Calculated properties

| formula | space group | system | theory | remark | result |
|---|---|---|---|---|---|
| Cu2 O3 | #43 | Li_i, in equilibrium with the competing phases the host would decompose into | r2SCAN with HSE06 band edges | further charges may be stable | formation energy with the Fermi level at midgap 0.36 eV |
| Al2 Ca1 O6 Si1 | #9 | B_Si | r2SCAN with HSE06 band edges | - | number of unpaired electrons (q = +1) 0.00; number of unpaired electrons (q = 0) 1; number of unpaired electrons (q = -1) 0.00 |
| Al1 Ga1 Se6 Zn3 | #146 | V_Al | HSE06 | - | ε(2-/3-) − Ev 1.56 eV; Ec − ε(2-/3-) 1.02 eV |
| α-Li5AlO4 | - | V_O, Wyckoff 8c, x = 0.23, y = 0.24, z = 0.75 | r2SCAN with HSE06 band edges | further charges may be stable | ZPL energy for hole capture by the 0 charge state 3.68 eV; Franck–Condon relaxation energy on hole trapping by the 0 charge state 1.17 eV; avg. phonon energy (h⁺ capture at q = 0) 74 meV; Huang–Rhys factor S (lower bound, hole capture, q = 0) 15.8; classical energy barrier for hole capture by multiphonon emission at charge 0 1.34 eV; luminescence peak if a centre of charge 0 captures a hole radiatively 2.51 eV |
| cubic GaP | - | O_P-O_P complex | HSE06 | the host may rearrange around O_P–O_P(0) | complex binding energy for O_P^{0} + O_P^{0} ⇌ (O_P–O_P)^{0} (positive means attraction) 1.52 eV |
| C1 Si1 | - | interstitial Ag diffusion, 4H, charge state +1 | r2SCAN | this method missed its lab check | migration barrier in the (0 0 1) plane 0.45 eV |
| chalcopyrite ZnGeAs2 | #122 | (110) face, top layer ZnGeAs2, then ZnGeAs2, from the bulk band edges | HSE06 | - | ionization energy 5.22 eV |
| ThAs | Fm-3m | (110) surface, ending in half a plane of ThAs over ThAs | r2SCAN+rVV10 | - | work function 2.99 eV |
| As1 Bi1 Ir2 Ti2 | #6 | P_As, 1a (0.99, 0, 0.51), allowed μi giving the lowest defect ΔHf | r2SCAN with HSE06 band edges | - | formation energy with the Fermi level at midgap 0.46 eV |
| Cd2 Mg1 S1 Se2 | #36 | Al_Mg | HSE06 | - | ε(+/0) − Ev 2.43 eV; Ec − ε(+/0) 0.04 eV |
| Ag1 As1 O4 Zn1 | #82 | self-localized electron | r2SCAN | no self-trapped carrier was found | polaron self-trapping energy 0.00 eV |
| Dy2 O1 S2 | #62 | N_O, in the growth environment that most promotes this defect | r2SCAN with HSE06 band edges | - | formation energy with the Fermi level at midgap 1.04 eV |
| Dy2ZnS4 | Pnma | S on Zn's site, in the growth that favours it most | r2SCAN with HSE06 band edges | - | formation energy E_f of the defect with charge +4 for a Fermi level at the top of the valence band 0.90 eV; formation energy E_f of the defect with charge +2 for a Fermi level at the top of the valence band 0.14 eV; formation energy E_f of the defect with charge +1 for a Fermi level at the top of the valence band 0.88 eV; formation energy E_f of the defect with charge 0 for a Fermi level at the top of the valence band 1.83 eV; formation energy E_f of the defect with charge -1 for a Fermi level at the top of the valence band 3.04 eV; formation energy E_f of the defect with charge -2 for a Fermi level at the top of the valence band 4.41 eV |
| Ge1 S4 Sc2 | #62 | (001) face, top layer Ge, then S and S | r2SCAN | - | perpendicular relaxation of the outermost germanium atoms away from the slab's central plane -0.60 Å |
| Ge1 S4 Si1 | #82 | V_Ge, in the growth environment that most promotes this defect | r2SCAN with HSE06 band edges | further charges may be stable | formation energy E_f of the defect with charge +2 for a Fermi level at the top of the valence band 0.22 eV; formation energy E_f of the defect with charge +1 for a Fermi level at the top of the valence band 1.30 eV; formation energy E_f of the defect with charge 0 for a Fermi level at the top of the valence band 2.29 eV; formation energy E_f of the defect with charge -1 for a Fermi level at the top of the valence band 4.82 eV; formation energy E_f of the defect with charge -2 for a Fermi level at the top of the valence band 7.31 eV; formation energy E_f of the defect with charge -4 for a Fermi level at the top of the valence band 14.49 eV |
| arsenopyrite-type RuSbS | - | V_Ru | r2SCAN with HSE06 band edges | further charges may be stable | ZPL energy for hole capture by the -1 charge state 0.89 eV; Franck–Condon relaxation energy on hole trapping by the -1 charge state 0.13 eV; avg. phonon energy (h⁺ capture at q = -1) 28 meV; Huang–Rhys factor S (lower bound, hole capture, q = -1) 4.5; classical energy barrier for hole capture by multiphonon emission at charge -1 1.18 eV; luminescence peak if a centre of charge -1 captures a hole radiatively 0.77 eV |
| beta-Ga2O3 | #12 | F_O-Zn_Ga complex | HSE06 | - | complex binding energy for F_O^{+} + Zn_Ga^{0} ⇌ (F_O–Zn_Ga)^{+} (positive means attraction) 0.44 eV; complex binding energy for F_O^{+} + Zn_Ga^{-} ⇌ (F_O–Zn_Ga)^{0} (positive means attraction) 0.88 eV |
| tetragonal As2O5 | - | Cr_As, 4a position with (x, y, z) = (0.72, 0.72, 0) | r2SCAN with HSE06 band edges | - | ZPL energy for hole capture by the 0 charge state 1.90 eV; Franck–Condon relaxation energy on hole trapping by the 0 charge state 0.93 eV; avg. phonon energy (h⁺ capture at q = 0) 84 meV; Huang–Rhys factor S (lower bound, hole capture, q = 0) 11.1; classical energy barrier for hole capture by multiphonon emission at charge 0 0.25 eV; luminescence peak if a centre of charge 0 captures a hole radiatively 0.97 eV |
| Li4 O5 W1 | #2 | O_i | r2SCAN with HSE06 band edges | further charges may be stable | ZPL (e⁻ capture at q = +1) 3.28 eV; Franck–Condon relaxation energy on electron trapping by the +1 charge state 1.51 eV; average phonon energy for electron capture in charge state +1 84 meV; classical ΔEb for nonradiative electron capture at charge +1 0.52 eV; emission maximum assuming radiative electron capture by a center of charge +1 1.77 eV; free-to-bound emission linewidth at 300 K (electron capture in charge state +1) 0.87 eV |
| O6 Rh1 Sr2 Ta1 | #87 | H_i | r2SCAN with HSE06 band edges | - | ε(+/0) − Ev 2.45 eV; Ec − ε(+/0) 0.57 eV |
| orthorhombic AgGaS2 | - | (100) face, top layer S, then Ag, from the bulk band edges | r2SCAN | - | E_vac − E_CBM 4.60 eV |
| Ca2 Ge1 In2 Sr1 | #63 | (100) face, top layer Ca2 Ge1 In2 Sr1, then Ca2 Ge1 In2 Sr1 | r2SCAN | - | directionally averaged tensile surface stress 0.3 N/m |
| Bi7 O18 Ta3 | #1 | F_O, 1a position with (x, y, z) = (0.32, 0.47, 0.93) | r2SCAN with HSE06 band edges | - | ZPL energy for hole capture by the 0 charge state 3.10 eV; Franck–Condon relaxation energy on hole trapping by the 0 charge state 1.25 eV; avg. phonon energy (h⁺ capture at q = 0) 40 meV; Huang–Rhys factor S (lower bound, hole capture, q = 0) 31.8; classical energy barrier for hole capture by multiphonon emission at charge 0 0.68 eV; luminescence peak if a centre of charge 0 captures a hole radiatively 1.84 eV |
| B2 In1 O6 Sc1 | #148 | Mg_In | r2SCAN with HSE06 band edges | further charges may be stable | number of unpaired electrons (q = 0) 1; number of unpaired electrons (q = -1) 0.00 |
| Mo0.25Fe0.75 | #229 | chemically disordered alloy | r2SCAN | - | average sphere-integrated spin moment magnitude per Fe atom 2.63 μ_B; average sphere-integrated spin moment magnitude per Mo atom 0.34 μ_B |
| Se1 Te3 Zn4 | #215 | Se_Zn, in the growth environment that most promotes this defect | r2SCAN+rVV10 with HSE06 band edges | - | formation energy with the Fermi level at midgap 2.12 eV |
| C3H12NNaO8P2 | P-1 | S on O's site, site 2i at 0.36 0.3 0.97 | r2SCAN+rVV10 with HSE06 band edges | - | ε(+/0) − Ev 1.36 eV; Ec − ε(+/0) 5.32 eV |
| Hf1 O4 Zr1 | #7 | C_O-La_Hf complex, chemically ordered alloy | HSE06 | the host may rearrange around C_O–La_Hf(+5); C_O–La_Hf(+5) may not be converged | net spin moment at charge +5 0 μ_B |
| Hf1 O2 | #137 | Hf_i, in the growth environment that most promotes this defect | r2SCAN with HSE06 band edges | further charges may be stable | formation energy E_f of the defect with charge +4 for a Fermi level at the top of the valence band -12.86 eV; formation energy E_f of the defect with charge +3 for a Fermi level at the top of the valence band -8.63 eV; formation energy E_f of the defect with charge +2 for a Fermi level at the top of the valence band -4.40 eV; formation energy E_f of the defect with charge +1 for a Fermi level at the top of the valence band 0.25 eV; formation energy E_f of the defect with charge 0 for a Fermi level at the top of the valence band 4.93 eV |
| Bi1 Cu1 Gd1 O4 | #107 | - | r2SCAN+rVV10 | - | calculated electronic band gap of a single layer 0.00 eV |
| Bi1.8Sb0.2Te3 | R-3m | random alloy | r2SCAN+rVV10 | - | average Bi–Te nearest-neighbor distance 3.16 Å; average Sb–Te nearest-neighbor distance 3.10 Å |
| Ag1 Se2 Tm1 | #19 | Sr_Ag | r2SCAN with HSE06 band edges | 4f levels left out | ε(+/0) − Ev 2.01 eV; Ec − ε(+/0) 0.04 eV |